Crystal; Symmetry; Theory; Result
AlZn4Ag3Ca2; P-4m2; r2SCAN; "imaginary part of the interband dielectric function at 0.5 eV 138; imaginary part of the interband dielectric function at 0.75 eV 55; imaginary part of the interband dielectric function at 1 eV 29; imaginary part of the interband dielectric function at 1.25 eV 23; imaginary part of the interband dielectric function at 1.5 eV 21; imaginary part of the interband dielectric function at 2 eV 7.9"
InPd5S; P4/mmm; r2SCAN; "imaginary part of the interband dielectric function at 3 eV 11; imaginary part of the interband dielectric function at 5 eV 5.5"
Ni4CaAs2; P42/mnm; r2SCAN; "imaginary part of the interband dielectric function at 3 eV 8.2; imaginary part of the interband dielectric function at 5 eV 5.7"
Ni3La2As; Fmmm; r2SCAN; "imaginary part of the interband dielectric function at 0.5 eV 71; imaginary part of the interband dielectric function at 0.75 eV 42; imaginary part of the interband dielectric function at 1 eV 42; imaginary part of the interband dielectric function at 1.25 eV 38; imaginary part of the interband dielectric function at 1.5 eV 27; imaginary part of the interband dielectric function at 2 eV 18"
La2Ag3ZnGa4; P-4m2; r2SCAN; "imaginary part of the interband dielectric function at 3 eV 10; imaginary part of the interband dielectric function at 5 eV 7.0"
Ni2ScSi2; I4/mmm; r2SCAN; "imaginary part of the interband dielectric function at 3 eV 12; imaginary part of the interband dielectric function at 5 eV 7.8"
MgZn2-type Tc2Ho; -; r2SCAN; "imaginary part of the interband dielectric function at 0.5 eV 100; imaginary part of the interband dielectric function at 0.75 eV 85; imaginary part of the interband dielectric function at 1 eV 67; imaginary part of the interband dielectric function at 1.25 eV 49; imaginary part of the interband dielectric function at 1.5 eV 43; imaginary part of the interband dielectric function at 2 eV 29"
Cu5Pt2Pd5; C2/m; r2SCAN; "imaginary part of the interband dielectric function at 3 eV 11; imaginary part of the interband dielectric function at 5 eV 5.6"
InZrPt2; Fm-3m; r2SCAN; "imaginary part of the interband dielectric function at 0.5 eV 90; imaginary part of the interband dielectric function at 0.75 eV 53; imaginary part of the interband dielectric function at 1 eV 23; imaginary part of the interband dielectric function at 1.25 eV 13; imaginary part of the interband dielectric function at 1.5 eV 8.0; imaginary part of the interband dielectric function at 2 eV 8.2"
CaRu2C2; I4/mmm; r2SCAN; "imaginary part of the interband dielectric function at 3 eV 10; imaginary part of the interband dielectric function at 5 eV 6.2"
Ni2ZrP2; I4/mmm; r2SCAN; "imaginary part of the interband dielectric function at 0.5 eV 62; imaginary part of the interband dielectric function at 0.75 eV 53; imaginary part of the interband dielectric function at 1 eV 39; imaginary part of the interband dielectric function at 1.25 eV 28; imaginary part of the interband dielectric function at 1.5 eV 22; imaginary part of the interband dielectric function at 2 eV 19"
Sc5RhPt4; P4/mmm; r2SCAN; "imaginary part of the interband dielectric function at 0.5 eV 61; imaginary part of the interband dielectric function at 0.75 eV 18; imaginary part of the interband dielectric function at 1 eV 15; imaginary part of the interband dielectric function at 1.25 eV 9.6; imaginary part of the interband dielectric function at 1.5 eV 7.9; imaginary part of the interband dielectric function at 2 eV 6.7"
Zr6ON5; C2/m; r2SCAN; "imaginary part of the interband dielectric function at 0.5 eV 133; imaginary part of the interband dielectric function at 0.75 eV 66; imaginary part of the interband dielectric function at 1 eV 35; imaginary part of the interband dielectric function at 1.25 eV 19; imaginary part of the interband dielectric function at 1.5 eV 11; imaginary part of the interband dielectric function at 2 eV 4.8"
Ga3IrSc2; P63/mmc; r2SCAN; "imaginary part of the interband dielectric function at 3 eV 15; imaginary part of the interband dielectric function at 5 eV 12"
Al2GaSc; P4/mmm; r2SCAN; "imaginary part of the interband dielectric function at 3 eV 18; imaginary part of the interband dielectric function at 5 eV 13"
Sn3Ag2Ca2; Cmcm; r2SCAN; "imaginary part of the interband dielectric function at 3 eV 16; imaginary part of the interband dielectric function at 5 eV 5.5"
Pd8GaBi2; C2/m; r2SCAN; "imaginary part of the interband dielectric function at 0.5 eV 89; imaginary part of the interband dielectric function at 0.75 eV 55; imaginary part of the interband dielectric function at 1 eV 40; imaginary part of the interband dielectric function at 1.25 eV 36; imaginary part of the interband dielectric function at 1.5 eV 28; imaginary part of the interband dielectric function at 2 eV 19"
Ga2AgMgSc4; R-3m; r2SCAN; "imaginary part of the interband dielectric function at 0.5 eV 30; imaginary part of the interband dielectric function at 0.75 eV 33; imaginary part of the interband dielectric function at 1 eV 24; imaginary part of the interband dielectric function at 1.25 eV 27; imaginary part of the interband dielectric function at 1.5 eV 28; imaginary part of the interband dielectric function at 2 eV 19"
In2Zn2Ba3; C2/m; r2SCAN; "imaginary part of the interband dielectric function at 3 eV 8.0; imaginary part of the interband dielectric function at 5 eV 3.7"
Ir3NiSi2; P-4m2; r2SCAN; "imaginary part of the interband dielectric function at 0.5 eV 89; imaginary part of the interband dielectric function at 0.75 eV 55; imaginary part of the interband dielectric function at 1 eV 28; imaginary part of the interband dielectric function at 1.25 eV 17; imaginary part of the interband dielectric function at 1.5 eV 14; imaginary part of the interband dielectric function at 2 eV 12"
PtRh2Ta; P4/mmm; r2SCAN; "imaginary part of the interband dielectric function at 3 eV 37; imaginary part of the interband dielectric function at 5 eV 9.8"
inverse Heusler Mn2NiGa; F-43m; r2SCAN; "imaginary part of the interband dielectric function at 0.5 eV 42; imaginary part of the interband dielectric function at 0.75 eV 25; imaginary part of the interband dielectric function at 1 eV 24; imaginary part of the interband dielectric function at 1.25 eV 26; imaginary part of the interband dielectric function at 1.5 eV 18; imaginary part of the interband dielectric function at 2 eV 14"
Ga3V; I4/mmm; r2SCAN; "imaginary part of the interband dielectric function at 0.5 eV 15; imaginary part of the interband dielectric function at 0.75 eV 15; imaginary part of the interband dielectric function at 1 eV 15; imaginary part of the interband dielectric function at 1.25 eV 16; imaginary part of the interband dielectric function at 1.5 eV 26; imaginary part of the interband dielectric function at 2 eV 20"
Nd2CdGe2; P4/mbm; r2SCAN; "imaginary part of the interband dielectric function at 3 eV 18; imaginary part of the interband dielectric function at 5 eV 7.7"
Zn2Pd2Ca; I4/mmm; r2SCAN; "imaginary part of the interband dielectric function at 3 eV 7.3; imaginary part of the interband dielectric function at 5 eV 4.3"
CdHf; P4/nmm; r2SCAN; "imaginary part of the interband dielectric function at 0.5 eV 26; imaginary part of the interband dielectric function at 0.75 eV 35; imaginary part of the interband dielectric function at 1 eV 33; imaginary part of the interband dielectric function at 1.25 eV 25; imaginary part of the interband dielectric function at 1.5 eV 25; imaginary part of the interband dielectric function at 2 eV 25"
In5Ag6La3; Immm; r2SCAN; "imaginary part of the interband dielectric function at 0.5 eV 61; imaginary part of the interband dielectric function at 0.75 eV 46; imaginary part of the interband dielectric function at 1 eV 34; imaginary part of the interband dielectric function at 1.25 eV 26; imaginary part of the interband dielectric function at 1.5 eV 24; imaginary part of the interband dielectric function at 2 eV 18"
K2Tl2Te2S; C2/m; r2SCAN+rVV10; "imaginary part of the interband dielectric function at 3 eV 5.6; imaginary part of the interband dielectric function at 5 eV 7.7"
CoCa; R-3m; r2SCAN+rVV10; "imaginary part of the interband dielectric function at 0.5 eV 30; imaginary part of the interband dielectric function at 0.75 eV 17; imaginary part of the interband dielectric function at 1 eV 31; imaginary part of the interband dielectric function at 1.25 eV 27; imaginary part of the interband dielectric function at 1.5 eV 13; imaginary part of the interband dielectric function at 2 eV 11"
ZrIrIn2; Cmcm; r2SCAN; "imaginary part of the interband dielectric function at 3 eV 14; imaginary part of the interband dielectric function at 5 eV 8.9"
RhY3Te; P21/m; r2SCAN+rVV10; "imaginary part of the interband dielectric function at 0.5 eV 47; imaginary part of the interband dielectric function at 0.75 eV 24; imaginary part of the interband dielectric function at 1 eV 23; imaginary part of the interband dielectric function at 1.25 eV 17; imaginary part of the interband dielectric function at 1.5 eV 14; imaginary part of the interband dielectric function at 2 eV 9.0"
Al4Pd2YCa; Amm2; r2SCAN; "imaginary part of the interband dielectric function at 3 eV 10; imaginary part of the interband dielectric function at 5 eV 5.8"